DFT results

- SiCl₃ + HF abstraction channel of the gas-phase F + SiHCl₃ reaction: ωB97X-D3(BJ) F-H distance (new bond in the second product) 0.93 Å, F-H Mayer bond order (new bond in the second product) 0.97, Hirshfeld charge on the F in the second product -0.22 e
- reactant complex of the gas-phase oxidative addition RhCp(CO) + HF → RhHCpF(CO), singlet: ωB97X-D3(BJ) F-H distance (bond that the reaction breaks) 0.93 Å, F-H Mayer bond order (bond that the reaction breaks) 0.92, Rh-F distance (bond that the reaction forms) 2.35 Å, Rh-F Mayer bond order (bond that the reaction forms) 0.17, Rh-H distance (bond that the reaction forms) 2.60 Å, Rh-H Mayer bond order (bond that the reaction forms) 0.00